Computed values

TiWO2(PO4)2 (Pmn21); r²SCAN+U; energy of formation -2.60 eV/atom
ordered GaTe0.5Se0.5 (Pmma); HSE06+D3; energy of formation -0.52 eV/atom
low-BaSi2O5; r²SCAN+rVV10; energy of formation -3.21 eV/atom; vs expt.: formation enthalpy = -2553.1 kJ/mol (298 K)
HgBe7Te8 (C2); r²SCAN; energy of formation -0.41 eV/atom
Fe7NiAuB8 (Pmmn); r²SCAN; energy of formation -0.22 eV/atom
NaAlGe (R-3m); r²SCAN; energy of formation -0.18 eV/atom
Sc8Ti31RuN40 (P4/m); r²SCAN; energy of formation -1.92 eV/atom
Mg13Sb9 (R-3m); r²SCAN+rVV10; energy of formation -0.38 eV/atom
ordered BeTe0.25Se0.75 (P3m1); r²SCAN+rVV10; energy of formation -0.78 eV/atom
Ta4Bi2P3 (P63/mmc); r²SCAN+D4; energy of formation -0.59 eV/atom
ScGaGe (Cmcm); r²SCAN; energy of formation -0.57 eV/atom
CaSc8SiS10 (P-1); r²SCAN; energy of formation -2.07 eV/atom
Co8Ge13Te11 (P1); r²SCAN; energy of formation -0.11 eV/atom
RbNb3O7(O2) (C2/m); HSE; energy of formation -2.43 eV/atom
Sr6Mn2Fe2O13 (P4/mmm); r²SCAN; energy of formation -2.61 eV/atom
Sn2(AsO4)(PO4)(OH)2·2H2O (P-1); r²SCAN; energy of formation -1.52 eV/atom